Computed values

Task: estimate the r2SCAN meta-GGA result for RaVS3 (Cmc21).
Answer: volume 24 Å³/atom

Q: What does r2SCAN meta-GGA give for the (100) facet of Ca2Pd2In intermetallic (C2/c)?
A: The surface energy σ is 0.9 J/m2.

Task: estimate the r2SCAN's bands fitted to HSE06's (with spin-orbit coupling) result for Zn5Te4S (I-4) (temperature: 900, bands: hse06, carriers: electrons, doping: 19).
Answer: HSE06 band gap of the underlying bands, including spin–orbit coupling 2.05 eV

Task: estimate the r2SCAN's bands fitted to HSE06's (with spin-orbit coupling) result for Mg4Te3S (Pmm2).
Answer: HSE06 band gap of the underlying bands, including spin–orbit coupling 2.56 eV

Q: What does r2SCAN+DMFT at 600 K with a fixed double counting give for ZrMnFe intermetallic (Amm2)?
A: The T_vis of a 10 nm metal film from DMFT is 15 %, the computed paramagnetic-state gap in the dynamical mean-field theory calculation of optical properties is 0.0 eV, the DMFT optical conductivity integrated up to 0.5 eV, normalized to the band-structure value is 90 %, the DMFT absorption coefficient at 5000 nm is 27.3 per μm, the DMFT-calculated reflectivity R at λ = 5000 nm is 83 % and the solar-weighted absorptance of a smooth, flat surface from dynamical mean-field theory is 33.4 %.

Q: What does perturbation theory (r2SCAN) give for CuSe3Br (Pmna)?
A: The AMSET input high-frequency relative permittivity is 7.5.

Q: What does r2SCAN meta-GGA give for the tantalum nickel boride TaNiB2 (Pnma)?
A: The formation energy is -0.7 eV/atom.

Q: What does Boltzmann equation in r2SCAN give for γ-Ca2SiO4 (Pnma)?
A: The proportion of κ_L due to wave-like phonon tunnelling at 300 K (Boltzmann equation, r2SCAN) is 5.75 %, the highest-to-lowest directional ratio of lattice thermal conductivity κ_l at 300 K obtained by solving the BTE with r2SCAN force constants is 1.70, the average frequency-normalised phonon linewidth at 300 K (Boltzmann transport, r2SCAN) is 1.45 % and the average lattice thermal conductivity at 300 K from the Boltzmann transport equation with r2SCAN is 7.42 W/m·K.

Task: estimate the r2SCAN+rVV10 result for ZnIn2SnP4 (I-42m).
Answer: volumetric mass density 4.67 g/cm³, E_compound − E_competing phases 8 meV/atom and cohesive energy 3.38 eV/atom

Task: estimate the optB86b-vdW result for C3S2 (Cmce).
Answer: volume 21 Å³/atom

Q: What does r2SCAN+rVV10 give for BaSrMgP2 (Cmc21)?
A: The volumetric mass density is 3.66 g/cm³, the E_compound − E_competing phases is -22 meV/atom and the cohesive energy is 3.86 eV/atom.

Q: What does r2SCAN meta-GGA give for the barium palladium antimonide BaPdSb2 (Cmcm)?
A: The highest Γ-point phonon frequency without LO–TO splitting is 158 cm⁻¹, the lowest optic-mode frequency ω_opt,min is 44 cm⁻¹ and the frequency of Ba vibrating in phase with its periodic images is 79.3 cm⁻¹.

Q: What does isotropic Eliashberg theory in r2SCAN give for La3Os intermetallic (Pnma)?
A: The isotropic Migdal–Eliashberg critical temperature is 6.2 K.

Task: estimate the r2SCAN meta-GGA result for the (012) facet of scandium nickel germanide Sc9Ni5Ge8 (Immm) (NM calculation).
Answer: E_vac − E_F 4.1 eV

Q: What does Boltzmann equation in r2SCAN, with Li's mass set to 23 give for the lithium samarium sulfide LiSmS2 (R-3m) (temperature: 300, mass of: Li, mass: 23.0)?
A: The average phonon linewidth-to-frequency ratio at 300 K from the r2SCAN Boltzmann transport equation with the mass of one element modified is 19.1 %.

Task: estimate the r2SCAN+rVV10 result for the (10-10) facet of Sc2SBr2 (P3m1) (remark: perhaps lowered by a distortion).
Answer: surface energy σ 0.2 J/m2

Task: estimate the r2SCAN+rVV10 result for the (116) facet of platinum indium antimonide Pt7InSb2 (I4/mmm).
Answer: surface energy σ 1.5 J/m2

Task: estimate the Boltzmann transport at a constant relaxation time (r2SCAN's bands fitted to HSE06's, with spin-orbit coupling) result for the barium gallium nitride Ba3GaN3 (P63/m) (temperature: 900, bands: hse06, doping: 19).
Answer: CRTA Seebeck coefficient α at n_h = 10¹⁹ cm⁻³ and T = 900 K 566 uV/K, conductivity mass of holes (p = 10¹⁹ cm⁻³, T = 900 K) 1.78 mₑ, N_v*K* for 10¹⁹ holes/cm³ at T = 900 K 1.9, p-type power factor maximised over carrier concentration at 900 K for a 10 fs scattering time 46.4 μW/(cm K²), best-axis power factor S²σ at optimal hole doping at 900 K for a relaxation time of 10 fs 118.8 μW/(cm K²) and ratio of the maximum p-type power factor along the best axis to the worst-axis power factor at the same carrier concentration and 900 K 10.4

Task: estimate the Boltzmann equation in r2SCAN+rVV10 result for ZnAlSbTe (R3m).
Answer: proportion of κ_L due to wave-like phonon tunnelling at 300 K (Boltzmann equation, r2SCAN) 0.32 %, highest-to-lowest directional ratio of lattice thermal conductivity κ_l at 300 K obtained by solving the BTE with r2SCAN force constants 1.11, lowest principal lattice thermal conductivity at 300 K from the phonon Boltzmann equation with r2SCAN force constants 15.23 W/m·K, average frequency-normalised phonon linewidth at 300 K (Boltzmann transport, r2SCAN) 0.66 % and average lattice thermal conductivity at 300 K from the Boltzmann transport equation with r2SCAN 16.34 W/m·K

Task: estimate the HSE06 hybrid DFT result for SrGa2(SeO3)4 (P-1).
Answer: computed band-gap energy 5.7 eV

Task: estimate the Boltzmann equation in r2SCAN+rVV10, with Se's mass set to 127.6 result for wurtzite MgSe (P63mc) (temperature: 300, mass of: Se, mass: 127.6).
Answer: coherence fraction κ_C/(κ_P + κ_C) at 300 K from r2SCAN BTE calculations with one element's mass modified 0.00 %, four-phonon contribution to the total scattering rate of heat-carrying phonons at 300 K with one element's mass modified (BTE, r2SCAN) 18.0 %, mean free path Λ_50 at which the normalized cumulative κ_lat reaches 0.5 (r²SCAN BTE, one element's mass modified, T = 300 K) 81.1 nm, lattice thermal conductivity along the a axis at 300 K from the Boltzmann transport equation in r2SCAN with the atomic mass of one element changed 19.02 W/m·K, phonon thermal conductivity along the b axis at T = 300 K from r²SCAN Boltzmann transport calculations with the mass of one atomic species modified 19.02 W/m·K and c-axis lattice thermal conductivity at 300 K from the Boltzmann transport equation in r2SCAN with the atomic mass of one element altered 24.21 W/m·K

Task: estimate the HSE06 hybrid DFT result for CsAs3O8 (P-3).
Answer: total magnetic moment per atom 0.0 μB per atom

Task: estimate the r2SCAN+rVV10 result for the zinc indium gallium oxide ZnInGaO4 (R3m).
Answer: rigidity modulus 63 GPa and tensile modulus 169 GPa

Task: estimate the DFT (PBEsol) result for the (10-1) surface of Mo2S3 (P21/m).
Answer: E_vac − E_F 4.6 eV

Q: What does r2SCAN meta-GGA give for Sr2ScGaO5 (Ima2)?
A: The optical dielectric constant is 3.65, the lowest optical phonon frequency at Γ is 89 cm⁻¹ and the maximum phonon frequency ω_max at Γ (with NAC) is 738 cm⁻¹.

Task: estimate the r2SCAN, for the best-conducting or the mean polarisation result for YFe5Ga7 intermetallic (Imm2) (remark: above a zero of ε1 at 0.93 eV that is too damped to count).
Answer: lowest plasmon energy ħω_p (highest-conductivity or averaged polarization) 15.20 eV

Task: estimate the anisotropic Eliashberg theory in r2SCAN result for the strontium copper silicide Sr3Cu2Si3 (Cmcm).
Answer: anisotropic Eliashberg T_c (r2SCAN, with any spin-orbit correction) 0.4 K

Q: What does r2SCAN+rVV10 give for K8As2Te (R-3m)?
A: The rigidity modulus is 8 GPa and the tensile modulus is 20 GPa.

Task: estimate the PET-OMAD, anharmonic (SCPH), static frequency at 300 K, on a structure that the potential relaxed and DFT didn't result for Y3Cu2Ga9 (Immm) (temperature: 300).
Answer: static frequency of the lowest-lying zone-centre optic mode at 300 K by SCPH with a machine-learning interatomic potential 58 cm⁻¹

Q: What does r2SCAN meta-GGA give for the nickel aluminum silicide Ni14AlSi (P4/mmm)?
A: The volumetric mass density is 8.56 g/cm³, the E_compound − E_competing phases is 32 meV/atom, the cohesive energy is 4.77 eV/atom and the total DOS at the Fermi energy is 1.17 per eV per atom.

Task: estimate the r2SCAN meta-GGA result for TmFe2Si2 (I4/mmm).
Answer: volume 15 Å³/atom

Q: What does r2SCAN meta-GGA give for the dysprosium manganese silicide DyMn2Si2 (I4/mmm)?
A: The rigidity modulus is 90 GPa and the tensile modulus is 220 GPa.